Within PET-OMat-S (machine-learned potential), hP12-tungsten diboride (P6_3/mmc, No. 194) (-0.8% equibiaxial strain in (10-10)) is found to have an energy relative to the unstrained structure of 2.809 meV per atom and a direction-averaged in-plane stress σ_ip (positive for tension) of -6.130 GPa. Within PBE0@PBE, GeSi2O6 (C2) (-2% uniaxial strain along [100]) is found to have a calculated band gap E_g of 7.12 eV. Within GGA-PBE, RuZrMo4N6 (P3m1) (+1% uniaxial strain along [1-100]) is found to have an average volume per atom of 10.4 A^3/atom. Within SevenNet-l3i5 (machine-learned potential), TiCrC2 (titanium chromium carbide) (R-3m, No. 166) is found to have an average volume per atom of 9.2 A^3/atom.